Calculated properties

hydroxylated wurtzite ZnO(0001), with 5.6 bridging OH per nm², surface Zn atom (bonded to 3 O, and to O of the adsorbate; 1.2 Å below the adsorbate-free surface's top heavy atom; one of 2 alike) beside intact adsorbed H2O2, coverage 0.92 per nm² | PBEsol ΔSCF on r²SCAN+rVV10 geometries (remark: the slab has an unscreened polarization field; the slab's own field lowers the top's lines by roughly 0.2 eV against the substrate's; at best metastable, as a reacted form is lower; a bond of the surface opens) | E_B(Zn 2p3/2) − E_B(substrate Zn 2p3/2): 0.06 eV